First-principles data

DFT-PBEsol run on Sn4Pt4Ba3 [I-42m, tetragonal], calcium substitutional on barium, 1 in 9 finished: substitution energy = 0.2 eV
r2SCAN+D3(BJ)-ATM run on Ba5B4O10F2 [C2/c, monoclinic], beryllium substitutional on boron (site 2 of 2), 1 in 8 finished: net spin moment of the cell = 1 μB, largest spin moment on one atom = 0.429 μB